Computed values

Task: estimate the r²SCAN+rVV10 result for the reaction CoCp(CO)2 → Co(C5H5)(CO)* + CO (CoCp(CO)2 = dicarbonyl(cyclopentadienyl)cobalt) on methylated amorphous SiO2 (a model of SiOCH), with 2.8 Si-CH3 and 1.4 OH per nm² (1.45 nm² cell) (remark: one patch of a glass that a learned potential made; the slab may have a lower form).
Answer: dTS(Co–O) of the bond formed in the reaction 2.05 Å, dTS(Co–C) of the bond cleaved in the reaction 2.36 Å and TS imaginary frequency (lower bound) 86 cm^-1